r2SCAN on r2SCAN+rVV10 geometries predicts that a Pca2_1 Hf0.5Zr0.5O2 (100) slab in vacuum (6 cation layers) (polarization along c, Hf and Zr in alternating planes, 1×2 cell, clean surfaces, 1 Ca substituting for Hf and 1 O vacancy per 51 Å² cell, dopants in the central layers) (remark: not checked against measurements; the doped film is only metastable; includes a rearrangement of a face; its sign can depend on which middle layer the dopants took) has a change in the vacuum-level step ΔE_vac due to doping (high-E_vac minus low-E_vac surface, labeled before doping) of -0.22 eV.
LDA on r2SCAN+rVV10 geometries gives a free-standing (111) film of 6 cation layers cut from polar orthorhombic (Pca21) HfO2 (polar axis c, 1×2 cell, with 2 × (OH⁻ added on the positive face and H⁺ added on the negative face), doped with 2 La for Hf and 1 O vacancy per 90 Å² cell, dopants in the outermost cation layer at the polarization's positive face) (remark: not checked against measurements; sensitive to the arrangement of H) a dopant-induced shift in the vacuum-level step ΔE_vac (P+ surface minus P− surface) of -0.26 eV.
r2SCAN on r2SCAN+rVV10 geometries predicts that a free-standing (001) film of 6 cation layers cut from polar orthorhombic (Pca21) Hf0.5Zr0.5O2 (polar axis c, Hf and Zr in alternate planes, 1×2 cell, with 2 × (OH⁻ added on the positive face and H⁺ added on the negative face), doped with 1 La for Hf and 1 F for O per 53 Å² cell, dopants in the outermost cation layer at the polarization's negative face) (remark: not checked against measurements; sensitive to the arrangement of H) has a dopant-induced shift in the vacuum-level step ΔE_vac (P+ surface minus P− surface) of 0.02 eV.
r2SCAN+rVV10 predicts that a Pca2_1 Hf0.5Zr0.5O2 (001) slab in vacuum (6 cation layers) (polar axis c, Hf and Zr in alternate planes, 1×2 cell, with 2 × (OH⁻ added on the positive face and H⁺ added on the negative face), doped with 1 Y for Hf and 1 interstitial H per 53 Å² cell, dopants in the outermost cation layer at the polarization's negative face) (remark: not checked against measurements; sensitive to the arrangement of H) has a dopant-induced shift in the vacuum-level step ΔE_vac (P+ surface minus P− surface) of 0.24 eV.
r2SCAN on r2SCAN+rVV10 geometries predicts that a Pca2_1 ZrO2 (001) slab in vacuum (6 cation layers) (polar axis c, 1×2 cell, with 2 × (OH⁻ added on the positive face and H⁺ added on the negative face), doped with 1 N for O and 1 F for O per 53 Å² cell, dopants in the middle layers) (remark: not checked against measurements; sensitive to the arrangement of H; its sign can depend on which middle layer the dopants took) has a dopant-induced shift in the vacuum-level step ΔE_vac (P+ surface minus P− surface) of -0.13 eV.
LDA on r2SCAN+rVV10 geometries predicts that a Pca2_1 Hf0.5Zr0.5O2 (111) slab in vacuum (6 cation layers) (polar axis c, Hf and Zr in alternate planes, with 1 × (OH⁻ added on the positive face and H⁺ added on the negative face), doped with 2 Gd for Hf and 1 O vacancy per 45 Å² cell, dopants in the outermost cation layer at the polarization's negative face) (remark: not checked against measurements; includes a lasting rearrangement of the host; sensitive to the arrangement of H) has a dopant-induced shift in the vacuum-level step ΔE_vac (P+ surface minus P− surface) of 0.72 eV.
r2SCAN+rVV10 gives a Pca2_1 Hf0.5Zr0.5O2 (001) slab in vacuum (6 cation layers) (polar along c, Hf and Zr alternating plane by plane, 1×2 supercell, 2 OH⁻ added to the positive end and 2 H⁺ added to the negative end of the polarization, 1 Be replacing Hf and 1 missing O per 53 Å² cell, dopants placed in the outermost cation layer at the positive end) (remark: not checked against measurements; includes a lasting rearrangement of the host; sensitive to the arrangement of H) a dopant-induced shift in the vacuum-level step ΔE_vac (P+ surface minus P− surface) of 0.17 eV.
r2SCAN+rVV10 predicts that a free-standing (0001) film of 7 cation layers cut from wurtzite (P63mc) AlN (2×2 cell, with 3 × (OH⁻ added on the positive face and H⁺ added on the negative face), doped with 1 Lu for Al per 33 Å² cell, dopants in the middle layers) (remark: not checked against measurements; sensitive to the arrangement of H; its sign can depend on which middle layer the dopants took) has a dopant-induced shift in the vacuum-level step ΔE_vac (P+ surface minus P− surface) of -0.15 eV.
PBEsol on r2SCAN+rVV10 geometries predicts that a Pca2_1 ZrO2 (001) slab in vacuum (6 cation layers) (polar axis ∥ c, per 1×2 cell of 53 Å²: 2 OH⁻ on the positive face, 2 H⁺ on the negative face, 2 La-for-Zr substitutions, 1 O vacancy, with La in the surface cation layer at the negative end of the polarization) (remark: not checked against measurements; sensitive to the arrangement of H) has a dopant-induced shift in the vacuum-level step ΔE_vac (P+ surface minus P− surface) of 0.44 eV.
r2SCAN+rVV10 gives a Pca2_1 ZrO2 (111) slab in vacuum (6 cation layers) (P ∥ c, 1 OH⁻ (positive face) and 1 H⁺ (negative face) per 46 Å² cell, with 1 Sr in place of Zr and 1 missing O, dopants in the −P face's outermost cation layer) (remark: not checked against measurements; includes a lasting rearrangement of the host; sensitive to the arrangement of H) a dopant-induced shift in the vacuum-level step ΔE_vac (P+ surface minus P− surface) of 0.78 eV.
r2SCAN on r2SCAN+rVV10 geometries gives a free-standing (111) film of 6 cation layers cut from polar orthorhombic (Pca21) Hf0.5Zr0.5O2 (polar axis c, Hf and Zr in alternate planes, 1×2 cell, with 2 × (OH⁻ added on the positive face and H⁺ added on the negative face), doped with 1 Si for Hf per 91 Å² cell, dopants in the outermost cation layer at the polarization's negative face) (remark: not checked against measurements; sensitive to the arrangement of H) a dopant-induced shift in the vacuum-level step ΔE_vac (P+ surface minus P− surface) of -0.31 eV.